Simulation summary

L12 PbPt₃ by PBE => DOS(EF) 0.316 states/eV per atom, average electron speed at the Fermi level 2.657 10⁵ m/s
Cu3Au-type InPt₃, -0.8% biaxial strain in the (111) plane by LDA => DOS(EF) 0.778 states/eV per atom, average electron speed at the Fermi level 3.945 10⁵ m/s, energy relative to the unstrained structure 2.540 meV/atom, ⟨σ∥⟩ (tension positive) -3.317 GPa
Pd₃Co₃Mo₂ (space group No. 47) by PBEsol => DOS(EF) 1.228 states/eV per atom, spin polarization near the Fermi level 21.19 %, maximum local spin moment 0.680 Bohr magnetons
TlAgTiMg (space group No. 216), on the lattice of MgHfAgTl by r2SCAN => DOS(EF) 0.678 states/eV per atom, average electron speed at the Fermi level 3.313 10⁵ m/s, spin polarization near the Fermi level 61.53 %, maximum local spin moment 1.122 Bohr magnetons
D019 Mg₀.₂₅Cd₀.₇₅ (space group No. 194) by r2SCAN+SOC => DOS(EF) 0.254 states/eV per atom
Co₂Nb (space group No. 164), on the lattice of VCo2 by PBEsol => DOS(EF) 1.354 states/eV per atom, average electron speed at the Fermi level 2.893 10⁵ m/s, spin polarization near the Fermi level -38.22 %, maximum local spin moment 0.961 Bohr magnetons
ZrMoP (space group P-62m) by rSCAN => DOS(EF) 0.393 states/eV per atom
NiCoSi₄ (space group No. 166), -0.75% uniaxial strain along [11-20] by PBE => DOS(EF) 0.194 states/eV per atom, energy relative to the unstrained structure 0.465 meV/atom, axial stress under uniaxial loading (tensile positive) -1.574 GPa
AuLiSb (space group No. 129) by r2SCAN+rVV10 => DOS(EF) 0.453 states/eV per atom
FeMoPBi (space group No. 156), +3.38% shear strain between [0001] and [1-100] by PBEsol => DOS(EF) 1.042 states/eV per atom, average electron speed at the Fermi level 2.174 10⁵ m/s, spin polarization near the Fermi level -48.04 %, maximum local spin moment 1.266 Bohr magnetons, energy relative to the unstrained structure 4.448 meV/atom, shearing stress (τ) 2.514 GPa
L12 Ni3Fe (space group Pm-3m), -4.5% biaxial strain in the (001) plane, other dimensions held by r2SCAN => DOS(EF) 0.594 states/eV per atom, average electron speed at the Fermi level 4.050 10⁵ m/s, spin polarization near the Fermi level -60.86 %, maximum local spin moment 3.052 Bohr magnetons, energy relative to the unstrained structure 73.95 meV/atom, ⟨σ∥⟩ (tension positive) -27.30 GPa [experiment: unstrained Ni3Fe (Cu3Au type (L1_2), Pm-3m): ordered moment 2.97 μB (for Fe, 298 K, neutron diffraction and magnetization)]
WMnSb₂ (space group No. 164), at 4.5 GPa by LAK (remark: doubtful: the k-mesh, or the interpolation on it, may be too coarse) => DOS(EF) 0.829 states/eV per atom, average electron speed at the Fermi level 3.233 10⁵ m/s, spin polarization near the Fermi level -24.66 %